Relaxed structures from a DFT study of ZnEt2 adsorbed on bare IrO2(110)

They can include metastable forms and reference structures, such as a clean host or a free molecule. Learned potentials proposed many of the starting structures, and made any amorphous part.

A slab (C4H10Ir36O72Zn), relaxed in rev-vdW-DF2 with the first 36 atoms held:
123
Lattice="11.4679 0 0 -4.4021 10.5894 0 0 0 33.2112" pbc="T T F"
O 0 0 5.032
O 8.823 1.765 5.032
O 6.178 3.529 5.032
O 3.533 5.295 5.032
O 0.888 7.06 5.032
O -1.757 8.824 5.032
O 2.413 0.752 6.25
Ir 4.411 0.883 6.25
Ir 10.146 0.883 6.25
O 6.41 1.012 6.25
O -0.232 2.517 6.25
Ir 1.766 2.648 6.25
Ir 7.501 2.648 6.25
O 3.765 2.778 6.25
O 8.592 4.282 6.25
Ir -0.879 4.412 6.25
Ir 4.855 4.412 6.25
O 1.12 4.542 6.25
O 5.946 6.046 6.25
Ir 2.21 6.177 6.25
Ir 7.944 6.177 6.25
O -1.526 6.307 6.25
O 3.301 7.812 6.25
Ir -0.435 7.941 6.25
Ir 5.3 7.941 6.25
O 7.297 8.072 6.25
O 0.656 9.577 6.25
Ir -3.08 9.707 6.25
Ir 2.655 9.707 6.25
O 4.653 9.837 6.25
O 0 0 7.466
O 8.823 1.765 7.466
O 6.178 3.529 7.466
O 3.533 5.295 7.466
O 0.888 7.06 7.466
O -1.757 8.824 7.466
O 4.246 0.648 8.192
O 1.606 2.408 8.195
O -1.03 4.17 8.192
O 7.781 5.947 8.192
O 5.137 7.699 8.195
O 2.505 9.468 8.192
O 6.771 1.557 9.328
O 4.124 3.321 9.336
O 1.484 5.083 9.336
O -1.161 6.85 9.328
O 7.655 8.614 9.333
O 5.016 10.374 9.333
Ir 3.034 1.688 9.414
Ir 8.768 1.683 9.427
Ir 0.394 3.45 9.414
Ir 6.123 3.449 9.433
Ir 3.479 5.214 9.435
Ir 9.214 5.214 9.404
Ir 0.835 6.977 9.433
Ir 6.565 6.979 9.415
Ir -1.811 8.742 9.427
Ir 3.923 8.741 9.415
Ir 1.277 10.509 9.404
Ir 7.012 10.508 9.426
O 1.944 0.048 9.516
O -0.702 1.813 9.516
O 8.121 3.578 9.521
O 5.477 5.34 9.519
O 2.829 7.107 9.519
O 0.187 8.872 9.521
O 4.467 0.959 10.623
O -0.828 4.494 10.624
O 8.001 6.25 10.623
O 2.7 9.787 10.623
O 1.781 2.672 10.656
O 5.278 7.913 10.657
O 8.702 1.607 11.393
O 6.066 3.368 11.404
O 3.425 5.129 11.407
O 0.785 6.892 11.405
O -1.853 8.651 11.394
O 6.954 10.419 11.388
Ir 4.299 0.7 12.55
Ir -0.997 4.235 12.549
O 2.315 0.564 12.588
Ir 10.012 0.722 12.607
O -0.365 2.351 12.585
Ir 1.648 2.459 12.614
Ir 7.376 2.474 12.643
O 8.479 4.115 12.643
Ir 4.74 4.239 12.648
O 5.847 5.875 12.641
Ir 2.099 6.002 12.649
Ir 7.831 5.995 12.551
O 3.186 7.649 12.641
Ir -0.544 7.758 12.644
Ir 5.201 7.783 12.622
O 0.549 9.405 12.645
Ir -3.174 9.521 12.607
Ir 2.535 9.528 12.55
O 6.289 0.831 12.709
O 3.655 2.594 12.706
O 0.998 4.366 12.707
O -1.641 6.123 12.71
O 7.205 7.894 12.665
O 4.528 9.681 12.663
O 8.725 1.611 13.807
O 6.074 3.376 13.821
O 3.428 5.134 13.828
O 0.79 6.902 13.822
O -1.859 8.673 13.809
O 6.954 10.419 13.792
H 1.22 2.17 14.373
H 5.144 8.149 14.418
H 6.437 7.031 15.119
H 2.756 1.562 15.174
C 1.83 2.116 15.378
C 5.562 7.635 15.391
H 2.07 3.165 15.6
H 4.73 6.97 15.669
Zn 6.961 10.357 15.813
C 0.916 1.415 16.359
C 5.881 8.749 16.36
H 0.17 2.118 16.761
H 4.957 9.141 16.814
H 1.539 1.072 17.203
H 6.487 8.31 17.172

A slab (C4H10Ir36O72Zn), relaxed in vdW-DF2 with the first 36 atoms held:
123
Lattice="11.7722 0 0 -4.5189 10.8703 0 0 0 34.0923" pbc="T T F"
O 0 0 5.165
O 9.057 1.812 5.165
O 6.342 3.623 5.165
O 3.626 5.435 5.165
O 0.911 7.247 5.165
O -1.804 9.058 5.165
O 2.477 0.772 6.416
Ir 4.528 0.906 6.416
Ir 10.415 0.906 6.416
O 6.58 1.039 6.416
O -0.238 2.584 6.416
Ir 1.813 2.718 6.416
Ir 7.7 2.718 6.416
O 3.865 2.851 6.416
O 8.82 4.396 6.416
Ir -0.902 4.529 6.416
Ir 4.984 4.529 6.416
O 1.15 4.662 6.416
O 6.104 6.207 6.416
Ir 2.269 6.341 6.416
Ir 8.155 6.341 6.416
O -1.566 6.474 6.416
O 3.389 8.019 6.416
Ir -0.446 8.152 6.416
Ir 5.44 8.152 6.416
O 7.491 8.287 6.416
O 0.674 9.831 6.416
Ir -3.161 9.964 6.416
Ir 2.725 9.964 6.416
O 4.776 10.098 6.416
O 0 0 7.665
O 9.057 1.812 7.665
O 6.342 3.623 7.665
O 3.626 5.435 7.665
O 0.911 7.247 7.665
O -1.804 9.058 7.665
O 4.386 0.705 8.416
O 1.677 2.514 8.42
O -1.032 4.321 8.416
O 8.014 6.142 8.416
O 5.302 7.947 8.419
O 2.596 9.759 8.416
O 6.963 1.617 9.601
O 4.247 3.429 9.609
O 1.536 5.238 9.609
O -1.18 7.051 9.601
O 7.871 8.862 9.606
O 5.161 10.67 9.606
Ir 9.015 1.75 9.682
Ir 3.129 1.754 9.674
Ir 0.418 3.563 9.673
Ir 6.299 3.562 9.689
Ir 3.585 5.373 9.692
Ir 9.472 5.373 9.664
Ir 0.87 7.184 9.689
Ir 6.754 7.186 9.673
Ir -1.845 8.996 9.683
Ir 4.042 8.996 9.673
Ir 1.325 10.809 9.664
Ir 7.212 10.808 9.684
O 2.01 0.072 9.759
O -0.705 1.884 9.758
O 8.351 3.696 9.761
O 5.637 5.505 9.761
O 2.919 7.319 9.761
O 0.207 9.131 9.761
O 4.584 0.982 10.921
O 1.838 2.757 10.949
O -0.853 4.61 10.921
O 8.211 6.413 10.921
O 5.437 8.151 10.948
O 2.769 10.044 10.92
O 8.961 1.693 11.704
O 6.254 3.501 11.716
O 3.543 5.309 11.718
O 0.832 7.119 11.715
O -1.877 8.926 11.707
O 7.168 10.741 11.701
Ir 4.441 0.768 12.904
Ir -0.995 4.396 12.903
Ir 8.067 6.202 12.905
Ir 2.631 9.829 12.904
O 2.405 0.626 12.963
Ir 10.307 0.787 12.96
O -0.345 2.46 12.957
Ir 1.72 2.574 12.952
Ir 7.601 2.587 12.997
O 8.733 4.271 13.008
Ir 4.894 4.398 13.002
O 6.03 6.078 13.006
Ir 2.183 6.208 13.001
O 3.298 7.9 13.002
Ir -0.529 8.012 12.998
Ir 5.364 8.035 12.955
O 7.423 8.149 13.025
O 0.592 9.703 13.008
Ir -3.229 9.819 12.965
O 4.677 9.983 13.021
O 6.485 0.901 13.065
O 3.779 2.71 13.064
O 1.053 4.53 13.06
O -1.656 6.333 13.065
O 8.983 1.695 14.185
O 6.262 3.509 14.198
O 3.547 5.316 14.204
O 0.837 7.129 14.197
O -1.881 8.944 14.187
O 7.166 10.742 14.179
H 1.401 2.288 14.844
H 5.424 8.349 14.866
H 2.695 1.727 15.938
C 1.764 2.295 15.94
H 6.521 7.391 15.905
C 5.628 8.014 15.953
H 1.979 3.348 16.133
H 4.759 7.393 16.181
Zn 6.982 10.822 16.242
C 0.685 1.687 16.82
C 5.79 9.242 16.831
H -0.12 2.401 17.006
H 4.822 9.693 17.061
H 1.132 1.414 17.78
H 6.258 8.934 17.772

A slab (C4H10Ir36O72Zn), relaxed in rev-vdW-DF2 with the first 36 atoms held:
123
Lattice="11.4679 0 0 -4.4021 10.5894 0 0 0 33.2112" pbc="T T F"
O 0 0 5.032
O 8.823 1.765 5.032
O 6.178 3.529 5.032
O 3.533 5.295 5.032
O 0.888 7.06 5.032
O -1.757 8.824 5.032
O 2.413 0.752 6.25
Ir 4.411 0.883 6.25
Ir 10.146 0.883 6.25
O 6.41 1.012 6.25
O -0.232 2.517 6.25
Ir 1.766 2.648 6.25
Ir 7.501 2.648 6.25
O 3.765 2.778 6.25
O 8.592 4.282 6.25
Ir -0.879 4.412 6.25
Ir 4.855 4.412 6.25
O 1.12 4.542 6.25
O 5.946 6.046 6.25
Ir 2.21 6.177 6.25
Ir 7.944 6.177 6.25
O -1.526 6.307 6.25
O 3.301 7.812 6.25
Ir -0.435 7.941 6.25
Ir 5.3 7.941 6.25
O 7.297 8.072 6.25
O 0.656 9.577 6.25
Ir -3.08 9.707 6.25
Ir 2.655 9.707 6.25
O 4.653 9.837 6.25
O 0 0 7.466
O 8.823 1.765 7.466
O 6.178 3.529 7.466
O 3.533 5.295 7.466
O 0.888 7.06 7.466
O -1.757 8.824 7.466
O 4.254 0.655 8.19
O 1.639 2.456 8.197
O -1.02 4.197 8.191
O 7.81 5.98 8.204
O 5.159 7.718 8.198
O 2.501 9.485 8.188
O 6.775 1.564 9.337
O 4.135 3.328 9.343
O 1.481 5.093 9.345
O 5.021 10.383 9.333
Ir 3.041 1.693 9.412
Ir 8.775 1.69 9.42
Ir 0.387 3.467 9.414
Ir 6.131 3.456 9.432
Ir 3.485 5.22 9.43
Ir 9.23 5.213 9.415
O -1.161 6.848 9.35
Ir 0.837 6.984 9.434
Ir 6.581 6.98 9.423
O 7.663 8.616 9.355
Ir -1.806 8.748 9.433
Ir 3.919 8.754 9.401
Ir 1.277 10.52 9.407
Ir 7.018 10.516 9.427
O 1.95 0.056 9.516
O -0.694 1.821 9.491
O 8.13 3.581 9.481
O 5.482 5.347 9.497
O 2.83 7.116 9.509
O 0.19 8.879 9.518
O 4.458 0.959 10.634
O 1.808 2.718 10.637
O -0.894 4.377 10.633
O 7.942 6.123 10.645
O 5.273 7.95 10.628
O 2.706 9.801 10.62
O 8.738 1.601 11.382
O 6.074 3.364 11.411
O 3.415 5.134 11.399
O 0.786 6.908 11.407
O -1.837 8.693 11.4
O 6.988 10.479 11.391
O 5.84 5.91 12.517
O 7.22 7.971 12.525
Ir 4.311 0.738 12.576
Ir 10.061 0.739 12.632
Ir 7.409 2.433 12.606
Ir 1.667 2.518 12.581
O 8.493 4.116 12.622
Ir 4.736 4.281 12.63
Ir 2.113 6.039 12.649
O 3.217 7.673 12.633
Ir -0.529 7.799 12.646
Ir 5.228 7.808 12.555
O 0.562 9.437 12.63
Ir 2.556 9.545 12.552
Ir -3.158 9.593 12.62
O 2.326 0.636 12.663
O 6.306 0.834 12.702
O -0.319 2.382 12.66
O 3.664 2.638 12.74
Ir -0.983 4.272 12.748
Ir 7.831 6.081 12.659
O 4.559 9.697 12.673
O 1.02 4.405 12.764
O -1.627 6.171 12.753
O 8.723 1.594 13.805
O 3.466 5.193 13.825
O 0.848 6.997 13.815
O -1.843 8.715 13.819
O 6.972 10.438 13.809
O 6.087 3.346 13.92
H 5.797 8.05 14.426
Zn 7.414 4.499 14.576
C -1.151 4.095 14.8
C 7.45 6.614 14.849
H 8.219 7.406 14.829
H 9.21 3.907 15.041
H 5.229 6.397 15.034
H -0.715 3.119 15.079
C 6.03 7.147 15.093
H -1.072 6.187 15.452
H 0.453 5.316 15.585
C -0.634 5.208 15.695
H 7.762 6.086 15.799
H 5.954 7.655 16.07
H -0.85 4.979 16.754

A slab (C4H10Ir36O72Zn), relaxed in vdW-DF2 with the first 36 atoms held:
123
Lattice="11.7722 0 0 -4.5189 10.8703 0 0 0 34.0923" pbc="T T F"
O 0 0 5.165
O 9.057 1.812 5.165
O 6.342 3.623 5.165
O 3.626 5.435 5.165
O 0.911 7.247 5.165
O -1.804 9.058 5.165
O 2.477 0.772 6.416
Ir 4.528 0.906 6.416
Ir 10.415 0.906 6.416
O 6.58 1.039 6.416
O -0.238 2.584 6.416
Ir 1.813 2.718 6.416
Ir 7.7 2.718 6.416
O 3.865 2.851 6.416
O 8.82 4.396 6.416
Ir -0.902 4.529 6.416
Ir 4.984 4.529 6.416
O 1.15 4.662 6.416
O 6.104 6.207 6.416
Ir 2.269 6.341 6.416
Ir 8.155 6.341 6.416
O -1.566 6.474 6.416
O 3.389 8.019 6.416
Ir -0.446 8.152 6.416
Ir 5.44 8.152 6.416
O 7.491 8.287 6.416
O 0.674 9.831 6.416
Ir -3.161 9.964 6.416
Ir 2.725 9.964 6.416
O 4.776 10.098 6.416
O 0 0 7.665
O 9.057 1.812 7.665
O 6.342 3.623 7.665
O 3.626 5.435 7.665
O 0.911 7.247 7.665
O -1.804 9.058 7.665
O 4.397 0.707 8.415
O 1.71 2.557 8.418
O -1.04 4.319 8.401
O 8.039 6.18 8.42
O 5.31 7.959 8.42
O 2.599 9.769 8.419
O 6.967 1.622 9.613
O 4.256 3.43 9.613
O 1.528 5.247 9.6
O -1.172 7.048 9.606
O 7.878 8.867 9.618
O 5.166 10.678 9.617
Ir 3.134 1.754 9.666
Ir 9.018 1.756 9.687
O -0.701 1.889 9.743
Ir 0.403 3.579 9.663
Ir 6.307 3.566 9.694
O 8.357 3.7 9.741
Ir 3.588 5.375 9.68
Ir 9.493 5.368 9.661
Ir 0.875 7.191 9.685
Ir 6.761 7.188 9.672
Ir -1.841 8.999 9.69
Ir 4.045 9.005 9.674
Ir 1.329 10.816 9.67
Ir 7.216 10.814 9.689
O 2.014 0.077 9.758
O 5.641 5.51 9.754
O 2.925 7.324 9.756
O 0.211 9.136 9.761
O 4.572 0.975 10.928
O 1.853 2.792 10.922
O -0.925 4.497 10.897
O 8.208 6.387 10.914
O 5.464 8.187 10.943
O 2.778 10.053 10.929
O 8.987 1.694 11.722
O 6.277 3.502 11.732
O 3.53 5.307 11.694
O 0.834 7.132 11.71
O -1.873 8.941 11.713
O 7.188 10.76 11.714
Ir 4.454 0.784 12.918
Ir 1.734 2.591 12.912
Ir 8.106 6.21 12.912
Ir 5.377 8.028 12.926
Ir 2.65 9.843 12.913
O 2.405 0.658 13.011
Ir 10.351 0.78 13.002
O -0.299 2.46 13.03
Ir 7.66 2.581 13.007
Ir 4.868 4.409 12.957
O 6.037 6.077 12.972
Ir 2.185 6.224 12.985
O 3.312 7.907 12.984
Ir -0.52 8.033 12.996
O 7.439 8.149 13.029
O 0.606 9.72 13.008
Ir -3.231 9.839 12.994
O 4.701 9.976 13.044
O 6.506 0.917 13.078
O 3.775 2.724 13.064
O 8.763 4.274 13.057
Ir -0.962 4.406 13.107
O 1.075 4.54 13.059
O -1.628 6.348 13.074
O 8.989 1.663 14.206
O 3.562 5.338 14.182
O 0.867 7.156 14.192
O -1.861 8.956 14.197
O 7.18 10.737 14.197
O 6.259 3.531 14.297
H 5.658 8.01 14.976
C -0.938 4.259 15.235
H 10.222 3.378 15.445
H 0.102 4.031 15.487
Zn 6.466 4.993 15.479
H 9.329 5.774 15.734
H -0.779 6.349 15.858
H 4.302 7.239 15.868
C -1.424 5.484 16.013
C 5.304 7.646 15.983
C 6.305 6.638 16.572
H 5.265 8.573 16.562
H 7.297 7.077 16.682
H -1.439 5.254 17.086
H 5.962 6.321 17.56
